[HSE06 on r2SCAN geometries] low-density a-InGaZnO4 (ρ = 4.75 g/cm³), Ga atom (bonded to 4 O; 3.42 Å from the defect) at an O vacancy (charge 0; the missing O was bonded to 2 In and 1 Ga; nearest metals Ga at 1.9 Å, In at 1.9 Å, In at 2.4 Å, Zn at 3.3 Å and Zn at 3.4 Å) (remark: such values missed their lab check; a learned potential made the glass; the structure isn't a minimum in HSE06; the sign means little, as η is near 1): quadrupole interaction constant C_Q of the ⁷¹Ga nucleus = 12.5 MHz